Calculated properties

* substrate-free HfO₂ film with a thickness of 6 cation layers, cut parallel to the (001) plane of the polar Pca21 crystal, biaxially strained by +1.5%, positive and negative faces capped with OH⁻ and H⁺ respectively, 1 of each per 27 Å² cell, polar axis [001]: r²SCAN+rVV10 (remark: not checked against measurements; rough, as the bare film leaves this phase) energy change from the bare film (per pair of charges put on the faces, taking up H2O, negative if favorable) -1.221 eV
* wurtzite Al0.67Sc0.33N with Zn on 8.33% of the cation sites and Hf on 8.33% of the cation sites, stress-free, one quasi-random Al24Sc16Hf4Zn4N48 cell: r²SCAN+rVV10 effective coordination number of Al 3.9, mean bond length of Al 1.906 Å, effective coordination number of Sc 4.0, mean bond length of Sc 2.085 Å, effective coordination number of Hf 4.0, mean bond length of Hf 2.055 Å
* SiOCH model surface of methylated a-SiO₂ (2.8 Si-CH₃/nm², 1.4 OH/nm²), reaction O-[C4H12NSi]* + Hf(NMe2)4 → O-Hf(NMe2)3* + [C4H12NSi]NMe2 (Hf(NMe2)4 = tetrakis(dimethylamido)hafnium) at a full inhibitor layer of bis(dimethylamino)dimethylsilane (bound by SiMe2(NMe2)2 + H* → SiC4H12N* + C2H7N; 0.7 per nm²), cell footprint 1.45 nm², gas pressure set to 10 Pa: transition-state theory on r²SCAN+rVV10 (remark: not checked against measurements; one patch of a glass that a learned potential made; the slab may have a lower form; with estimated vibrations) log10 of the prefactor of the reaction from the adsorbed state in s⁻¹ (250 °C) 9.9, log10 of the rate constant of the reaction from the adsorbed state in s⁻¹ (250 °C) -10.1
* the reaction Si(CH3)(N(C(CH3)(NCH3))(CH3))* → Me-amd* + SiCH3* on Ru(0001), Me-amd: N,N'-dimethylacetamidinate: rev-vdW-DF2 (remark: this method missed its lab check) activation barrier from the adsorbed reactant 0.31 eV
* Mo(110), with half a layer of O in threefold hollows (2×1), C atom (bonded to 2 O and C) of intact adsorbed CF3COOH, coverage 0.89 per nm²: RPBE ΔSCF on r²SCAN+rVV10 geometries (remark: its lab check passed, but had no case like this; at best metastable, as a reacted form is lower) core-level C 1s binding energy (from the Fermi level, calibrated to one measured line) 287.36 eV
* a-In-Ga-O (cation ratio In:Ga = 1:1), O atom (bonded to 2 In and 2 Ga; 2.73 Å from the defect) at an O vacancy holding two H (charge 0; as two H on metals; the missing O was bonded to 1 In and 2 Ga; nearest metals Ga at 1.8 Å, In at 2.1 Å, Ga at 2.9 Å, Ga at 3.0 Å and Ga at 3.3 Å): HSE06 on r²SCAN geometries (remark: such values missed their lab check; a learned potential made the glass; includes a lasting rearrangement of the glass) quadrupole coupling C_Q of ¹⁷O -2.72 MHz
* ZnGaInO₄ [P2/m], substitutional Hf impurity at the In site paired with an In vacancy, Ga and Zn ordered in rows, charge -1, spin 1/2, on the In site with 6 O at a mean 2.19 Å and the In site with 6 O at a mean 2.19 Å, about C1 symmetry, nucleus: In with 6 O at 2.10 to 2.26 Å, 2.23 Å from the atom with the most spin: hybrid DFT (HSE06) (remark: the isotropic part lacks core polarization) isotropic ¹¹⁵In hyperfine coupling a -78.3 MHz, axial ¹¹⁵In hyperfine coupling b (A∥ = a + 2b) -2.16 MHz
* TiO₂ (anatase, 12 f.u.) with 2 of the Ti sites occupied by Al and 1 of the O sites vacant, one SQS supercell relaxed to zero stress, P1 symmetry, parent anatase axes, a ≤ b: r²SCAN+rVV10 (remark: not checked against measurements) lattice constant a 3.709 Å, lattice constant b 3.825 Å, lattice constant c 9.592 Å, volume per formula unit 34.01 Å³, largest deviation of a cell angle from 90° 0.5 degrees
* reaction Al(C2H5)3* → Al(C2H5)2* + C2H5* on Al/Ni-terminated NiAl(110) precovered with 3.0 (Cp) per nm², 1.64 nm² of surface per periodic cell: harmonic transition-state theory on r²SCAN+rVV10//rev-vdW-DF2 (remark: the same calculation in rev-vdW-DF2 missed its lab check on clean surfaces' barriers; may be too fast, as any rise to the separated fragments isn't counted) log10 of the forward rate constant in s⁻¹ (200 °C) -5.1, log10 of the forward rate constant in s⁻¹ (300 °C) -2.4, log10 of the forward rate constant in s⁻¹ (400 °C) -0.5, log10 of the reaction probability per collision from the gas (300 °C, if the layer doesn't block it) -11.7
* amorphous In-Ga-Zn oxide (In:Ga:Zn = 1:1:2), O atom (bonded to 2 In and 2 Zn; 2.65 Å from the defect) at interstitial H (charge -1; as H on metal; nearest metals Zn at 1.7 Å, Zn at 1.7 Å, Ga at 2.5 Å, Zn at 3.0 Å and Ga at 3.2 Å): DFT (r2SCAN) (remark: such values missed their lab check; a learned potential made the glass; usually not the lowest form at this charge; the sign means little, as η is near 1) quadrupole coupling C_Q of ¹⁷O 2.15 MHz, field-gradient asymmetry η 0.91
* amorphous Si₃N₄, surface groups: 4.3 NH₂/nm² + 4.3 NH/nm², reaction N-H* + hexyne → N-(hexyne·H)* (hexyne = 3-hexyne), cell footprint 1.16 nm², gas pressure set to 10 Pa: transition-state theory on rev-vdW-DF2//r²SCAN+rVV10 (remark: this method missed its lab check on sticking probabilities; its edge-sharing tetrahedra may be unusually reactive; one patch of a glass that a learned potential made; the slab has a lower form) Arrhenius activation energy of the reaction from the adsorbed state (250 °C) 1.77 eV, log10 of the rate constant of the reaction from the adsorbed state in s⁻¹ (250 °C) -6.0, log10 of the reverse rate constant in s⁻¹ (250 °C) -11.1, log10 of the reaction probability per collision (250 °C) -17.2
* Al(CH₃)₂Cl* + TiI₄* -> Al(CH₃)₂ClI* + TiI₃* on Al-terminated Al₃Ti (110): RPBE//rev-vdW-DF2 (remark: an adsorbate has partly split; close to its periodic image, so may depend on the cell's size; only an estimate, as no saddle converged) activation barrier from the separately adsorbed reactants 0.36 eV
* Ir(111) (clean surface), I atom (bonded to 3 Ir of the surface) of reacted HfI4 (split into HfI3 (on Ir) and I (on Ir)), coverage 0.98 × 10¹⁴ cm⁻²: r²SCAN+rVV10 (remark: other products may be lower) shortest bond length I-Ir (to the surface) 2.69 Å, longest bond length I-Ir (to the surface) 2.73 Å, height above the adsorbate-free surface's top heavy atom 2.2 Å
* Sc–Zr pair (neutral atoms, isolated), lowest-energy electronic solution found, vs. two non-interacting atoms: scalar-relativistic CCSD(T) (remark: not checked against measurements) interaction energy (0.4 Å apart) 2795.8 eV, interaction energy (0.45 Å apart) 1993.2 eV, interaction energy (0.5 Å apart) 1469.5 eV, interaction energy (0.6 Å apart) 851.1 eV, interaction energy (0.7 Å apart) 516.9 eV, interaction energy (0.8 Å apart) 317.3 eV
* 4H-SiC, C-on-Si antisite paired with a substitutional F impurity at the C site, 4H structure, charge state +3, at the silicon site coordinated by 4 C at 1.88 to 1.89 Å and the carbon site coordinated by 4 Si at 1.88 to 1.90 Å: DFT (r2SCAN) Bader charge of Si (mean over 3 atoms 3.8 Å from the defect's centre) 2.71 e, Bader charge of C (mean over 2 atoms 4.0 Å from the defect's centre) -2.73 e
* interstitial Cu at the Σ19 (331)[1-10] symmetric tilt grain boundary in diamond-cubic Si, most stable site, charge +1, one solute atom per 0.97 nm²: DFT (r2SCAN) (remark: no finite-size charge correction) shortest Cu-Si distance from the solute 2.46 Å, Bader charge of the Cu solute 0.20 e, Voronoi volume of the Cu solute 19.9 Å³
* bare W(110), tetrakis(dimethylamido)molybdenum adsorbed on a full inhibitor layer of bis(dimethylamino)dimethylsilane (bound by SiMe2(NMe2)2 → SiC4H12N* + C2H6N*; 1.3 per nm²), less one molecule per cell,, 1.48 nm² cell: transition-state theory on optB88-vdW//r²SCAN+rVV10 (remark: not checked against measurements; the inhibitors move aside, over an unknown barrier; with estimated vibrations) Arrhenius activation energy of molecular desorption (250 °C) 2.69 eV, log10 of the rate constant of molecular desorption in s⁻¹ (150 °C) -8.9, log10 of the rate constant of molecular desorption in s⁻¹ (250 °C) -2.8, log10 of the rate constant of molecular desorption in s⁻¹ (350 °C) 1.4
* monoclinic ZrO2 [P21/c], S on O's site, in its lowest form at each charge: hybrid DFT (HSE06) (remark: the supercell may bias an open shell's anisotropy; not checked against measurements) change in formation energy at a hydrostatic volume change of -1.5% (charge -1, Fermi level at the valence band top) 107 meV, change in formation energy at a hydrostatic volume change of +1.5% (charge -1, Fermi level at the valence band top) -121 meV, change in formation energy at -2% biaxial strain in the (001) plane (charge -1, Fermi level at the valence band top) 738 meV, change in formation energy at +2% biaxial strain in the (001) plane (charge -1, Fermi level at the valence band top) -596 meV, change in formation energy at -1% strain under uniaxial stress along [100] (charge -1, Fermi level at the valence band top) 48 meV, change in formation energy at +1% strain under uniaxial stress along [100] (charge -1, Fermi level at the valence band top) -56 meV
* B/P co-doped amorphous silica (3 B and 2 P per 14 Si, Si₂₈B₆P₄O₇₅ supercell), reaction Si-O + H2 → Si-H + H-O of one molecule with one Si-O bond, single reaction site picked for a low TS: breaking bond 1.61 Å, first shell of attacked Si 4 O, first shell of leaving O 2 Si, angle at leaving atom 149°: PBE0-D3(BJ) on r²SCAN+rVV10 geometries (remark: the same calculation in r2SCAN+rVV10 missed its lab check on reaction energies; the glass is a bond-switching model) reaction energy (from the free gas and the empty glass, negative if favourable) 0.75 eV
* TiN(111) with θ(O) = 1 at the next N sites and θ(H) = 1/3 on top of the O, reaction [C5H13O2Si]* + Ru(tmm)(CO)3 → [C5H13O2Si]Ru(tmm)(CO)2* + CO (Ru(tmm)(CO)3 = tricarbonyl(trimethylenemethane)ruthenium) at a full inhibitor layer of trimethoxy(propyl)silane (bound by Si(nPr)(OMe)3 + H* → SiC5H13O2* + CH4O; 1.8 per nm²), less one molecule per cell,, cell footprint 1.62 nm², gas pressure set to 10 Pa: transition-state theory on r²SCAN+rVV10 (remark: not checked against measurements; with estimated vibrations) log10 of the net rate per site in s⁻¹, ignoring competing reactions (150 °C) -13.7, log10 of the net rate per site in s⁻¹, ignoring competing reactions (250 °C) -11.2, log10 of the net rate per site in s⁻¹, ignoring competing reactions (350 °C) -9.4
* individual Pt atom on the (110) surface of Ta: transition-state theory on r²SCAN+rVV10 (remark: this method missed its lab check on barriers) rate per path of hopping in the easiest direction (25 °C) 5.9 s⁻¹, rate per path of hopping in the easiest direction (100 °C) 1100 s⁻¹, rate per path of hopping in the easiest direction (250 °C) 410000 s⁻¹, rate per path of hopping in the easiest direction (400 °C) 1.1e+07 s⁻¹
* reaction TiCl₄(g) + Si₂H₆(g) → Ti(SiH₃)Cl₃(g) + SiH₃Cl(g): transition-state theory with Eckart tunneling on ωB97M-V//ωB97X-D3(BJ) (remark: not checked against measurements) log10 of the rate constant in cm³ molecule⁻¹ s⁻¹ (100 °C, high-pressure limit) -38.0, log10 of the rate constant in cm³ molecule⁻¹ s⁻¹ (200 °C, high-pressure limit) -32.9, log10 of the rate constant in cm³ molecule⁻¹ s⁻¹ (300 °C, high-pressure limit) -29.6, log10 of the rate constant in cm³ molecule⁻¹ s⁻¹ (400 °C, high-pressure limit) -27.2
* Sc-substituted wurtzite GaN (16.7% cation-site substitution), stress-free, one Ga₄₀Sc₈N₄₈ SQS, homogeneous ferroelectric reversal along the path through the layered-hexagonal nonpolar reference: DFT (LDA) (remark: not checked against measurements) switching barrier 323.5 meV per formula unit, energy of the reversed state relative to the start, with the dopants left in place 0.3 meV per formula unit
* amorphous indium gallium zinc oxide (In:Ga:Zn = 2:1:1 in atomic ratio) with interstitial hydrogen, site-averaged: r²SCAN + transition-state theory (remark: a learned potential made the glass; not checked against measurements; in r2SCAN it would probably ionise first at some sites) log10 of the lowest-barrier hop's rate per second (charge -1, H moves among the metals, at 100 °C) 2.7, log10 of the lowest-barrier hop's rate per second (charge -1, H moves among the metals, at 250 °C) 5.7, log10 of the lowest-barrier hop's rate per second (charge -1, H moves among the metals, at 400 °C) 7.4
* bare Cu(111) slab, reaction HfCp(NMe2)3 → C11H22HfN3* + H* (by C-H scission; HfCp(NMe2)3 = (cyclopentadienyl)tris(dimethylamido)hafnium) at a full inhibitor layer of pyridine (bound by pyridine → C5H4N* + ½ H2; 4.7 per nm²), cell footprint 1.48 nm², gas pressure set to 10 Pa: transition-state theory on r²SCAN+rVV10 (remark: not checked against measurements; the inhibitors move aside, over an unknown barrier; with estimated vibrations) Arrhenius activation energy of the reaction from the adsorbed state (250 °C) 2.51 eV, log10 of the prefactor of the reaction from the adsorbed state in s⁻¹ (250 °C) 12.7, log10 of the rate constant of the reaction from the adsorbed state in s⁻¹ (250 °C) -11.5, log10 of the reaction probability per collision (250 °C) -25.4